compound, symmetry, case, functional, remark, result
hexagonal V4AlC2P, P-6m2, "N_C center, sublattice concentration 1/8", HSE06, -, electronic density of states near the Fermi level (within about 0.4 eV) 0.350 states/eV per atom
trigonal Hf6PdAs2 (hafnium palladium arsenide), P31m, "Zr_Hf center (4-fold site), sublattice concentration 1/18", r²SCAN+SOC, -, electronic density of states near the Fermi level (within about 0.4 eV) 0.568 states/eV per atom
InAlSe2, I4/mcm, "Te substituting for Se, 1 in 16", TM, -, electronic density of states near the Fermi level (within about 0.4 eV) 0.124 states/eV per atom
PtPd3Au2, P4/mmm, "neutral Pd-on-Au antisite, 24-atom cell", r²SCAN-L, -, electronic density of states near the Fermi level (within about 0.4 eV) 1.180 states/eV per atom
CdI2-type PdTe2, -, "I_Te center, dopant: I, 5.56%", MVS, -, electronic density of states near the Fermi level (within about 0.4 eV) 0.458 states/eV per atom
TiMo7, P4/mmm, -, HSE12s, -, electronic density of states near the Fermi level (within about 0.4 eV) 0.435 states/eV per atom
monoclinic NdP5 (neodymium phosphide), P2_1/m, -, HSE06, doubtful: the result may owe much to the strain of another method's geometry, electronic density of states near the Fermi level (within about 0.4 eV) 0.075 states/eV per atom
Mg4RhAu, P2/m, -, PBEsol, -, electronic density of states near the Fermi level (within about 0.4 eV) 0.408 states/eV per atom; formation energy referenced to the I4/mmm phases of Mg2Rh and Mg2Au 25.39 meV/atom
Pd2CuIn, P4/mmm, "Li substituting for Cu, 1 in 8", PBEsol, -, electronic density of states near the Fermi level (within about 0.4 eV) 0.252 states/eV per atom
D0c Pt3Al, -, "Ge_Pt center (site 1 of 2), dopant: Ge, 4.17%", PBEsol, -, electronic density of states near the Fermi level (within about 0.4 eV) 0.448 states/eV per atom
trigonal WSi2C3, P3m1, "neutral V_C center (next to 3 Si and 1 W), 24-site supercell", HSE06, -, electronic density of states near the Fermi level (within about 0.4 eV) 0.255 states/eV per atom
tetragonal Rh2NiInC (rhodium nickel indium carbide), P4/mmm, -, HSE03, "doubtful: the average over energy may be far from the value at the Fermi level itself, and can even change the other way", electronic density of states near the Fermi level (within about 0.4 eV) 0.346 states/eV per atom